{"compound": "CdAlSbS", "space_group": "R3m", "system": "(11-20) surface", "method": "r2SCAN+rVV10", "IP [eV]": 5.29}
{"compound": "fergusonite yttrium niobate", "system": "(010)-oriented surface", "method": "r²SCAN", "IP [eV]": 7.76}
{"compound": "K2NiF4-type strontium orthostannate", "space_group": "I4/mmm", "system": "(001)-oriented surface", "method": "r²SCAN", "IP [eV]": 4.55}
{"compound": "Cd5Te4Se", "space_group": "R3m", "system": "(11-20) surface", "method": "r2SCAN+rVV10", "IP [eV]": 5.59}
{"compound": "Cd2Ge2Sb3N", "space_group": "C2", "system": "(10-1)-oriented surface", "method": "GGA-PBEsol", "IP [eV]": 4.30}
{"compound": "BaLaAuS3", "space_group": "Cmcm", "system": "(130)-oriented surface", "method": "r2SCAN+rVV10", "IP [eV]": 4.36}
{"compound": "Rb2CoF4", "space_group": "I4/mmm", "system": "(001)-oriented surface", "method": "r²SCAN", "IP [eV]": 2.99}
{"compound": "orthorhombic NaClO4", "space_group": "Cmcm", "system": "(100) surface", "method": "r²SCAN", "IP [eV]": 8.12}